{"compound": "ZrSnSe3", "space_group": "Pnma, no. 62", "method": "r2SCAN+rVV10", "heat of formation [eV atom⁻¹]": -1.14}